a-In–Ga–Zn–O with cation ratio In:Ga:Zn = 1:3:6, O atom (bonded to 4 Zn; 2.90 Å from the defect) at an O vacancy (charge 0; the missing O was bonded to 2 Ga and 1 Zn; nearest metals Ga at 1.3 Å, Ga at 1.3 Å, Zn at 3.0 Å, Zn at 3.0 Å and Zn at 3.5 Å) / LAK on r²SCAN geometries (remark: such values missed their lab check; a learned potential made the glass; includes a lasting rearrangement of the glass; the sign means little, as η is near 1) / ¹⁷O quadrupole coupling C_Q (eQV_zz/h) -3.36 MHz
a parallel bilayer of MoSe2 in AbA BcB stacking, under a vertical pressure of 4 GPa, sites lettered from the bottom, anions in capitals / rev-vdW-DF2 (remark: not checked against measurements; sensitive to the choice of valence shells) / interlayer distance between facing atomic planes 2.817 Å
gaseous MoCp(OH)2, name: (cyclopentadienyl)dihydroxomolybdenum / ωB97M-V//ωB97X-D3(BJ) / molybdenum 4d content of the orbital containing the added electron in the relaxed negative ion 70 % / carbon 2p content of the orbital containing the added electron in the relaxed negative ion 14 % / molybdenum 5s content of the orbital containing the added electron in the relaxed negative ion 11 % / RMS radius of the excess-electron orbital in the relaxed anion 1.7 Å
short-circuited IrAl/PbTiO3/IrAl (001) heterostructure with Ir-terminated IrAl and with PbTiO3 in the tetragonal P4mm phase, 17 cation planes thick, ending in PbO, CsCl-type IrAl strained to fit the film, abrupt single-domain model / r²SCAN+rVV10 (remark: the same calculation in HSE06 missed its lab check; the electrode is strained by up to 8.3%; sensitive to the k-mesh) / electron Schottky barrier height with polarization pointing away from the interface 0.81 eV / electron barrier height for polarization directed toward the interface 0.81 eV / φBp at the interface where P points from the electrode into the film 1.22 eV / Φp (P pointing toward the interface) 1.22 eV
hydroxylated (101) surface of α-cristobalite SiO2 with 4.9 single silanol groups nm⁻², etch step (*NH)(*O)2SiF + CH3F(g) → (*O)2SiF2···*NH(CH3) (CH3F adding across the Si-N back bond; NH in place of one of the site's O neighbours), 1.63 nm² cell / r²SCAN+rVV10 / length of the Si–F bond formed in the reaction, in the product geometry 1.62 Å / length of the N–C bond formed in the reaction, in the product geometry 1.51 Å
coincidence interface of Cu(111) with Ta-terminated WC-type TaN(0001), matched at 4:3 surface cells, rotated by 30°, TaN strained by -0.6% and -0.6% / r2SCAN meta-GGA (remark: an idealized interface) / shortest Cu-N distance across the interface 3.84 Å / shortest Cu-Ta distance across the interface 2.54 Å
reaction [Co(H2O)6]²⁺ + C2H3O3⁻ ⇌ [Co(C2H3O3)(H2O)4]⁺ + 2 H2O in aqueous solution, ligand, in any protonation state: glycolate / r²SCAN-D4/SMD//B3LYP-D4 with 12 explicit outer waters (remark: the same calculation in ωB97M-V/SMD missed its lab check; the method's mean absolute error on like measurements is 1.9 log units) / log10 of the association constant at 25 °C 7.3
pentamagnesium digallide in Ibam, r2SCAN structure, axes c < a < b / r2SCAN meta-GGA / average carrier speed at the Fermi level 8.31 ×10⁵ m/s
SF6 at the mono-H-terminated Si(111) surface, one H per topmost Si, coverage 0.87 per nm², intact / r²SCAN+rVV10 / surface distortion energy 0.00 eV / adsorbate deformation energy 0.00 eV / adsorbate-surface interaction energy E_int at the adsorbed geometry -0.17 eV / nonlocal vdW term of the adsorption energy -0.14 eV
fluorinated (0001)-oriented alpha-phase Al2O3, fluorine areal density 15.3×10¹⁴ cm⁻², ligand transfer F* + SiHCl(CH3)2 → Cl* + SiHF(CH3)2, which hands Cl to a top Al atom (originally bonded to 3 O and 3 F), 1.37 nm² cell / rev-vdW-DF2//r²SCAN+rVV10 (remark: not checked against measurements; a surface atom is also pulled from its site; the product has a lower form) / ΔE_rxn (separated reactants → separated products) 2.14 eV / reaction energy of the product desorption step 0.79 eV
the gas-phase ligand exchange Ni(CH2CHCH2)2 + Al(CH3)3 → Ni(CH2CHCH2)(CH3) + Al(CH2CHCH2)(CH3)2 / collision-limit rate theory on ωB97M-V//ωB97X-D3(BJ) (remark: not checked against measurements; no saddle was found, and the real rate may be far lower; one step's saddle wasn't found in DFT) / upper limit to log10 of the reaction efficiency k/k_coll at 100 °C (high-pressure limit) -17.3 / upper limit to log10 of the reaction efficiency k/k_coll at 200 °C (high-pressure limit) -13.2 / upper limit to log10 of the reaction efficiency k/k_coll at 300 °C (high-pressure limit) -10.6 / upper limit to log10 of the reaction efficiency k/k_coll at 400 °C (high-pressure limit) -8.7
the reaction MoO2F* → MoO2* + F* on Mo(110) precovered with 7.1 C per nm², 1.12 nm² cell / rev-vdW-DF2 (remark: this method missed its lab check on clean surfaces' barriers; the surface itself rearranges; the layer has a lower arrangement that the search missed; the barrier may be too high, as the path starts above the reactants' lowest state; the search may have missed a lower arrangement of the layer; may include a further rebuilding of the surface; DFT didn't follow the whole path) / activation energy (Ea) relative to the adsorbed reactant state 0.58 eV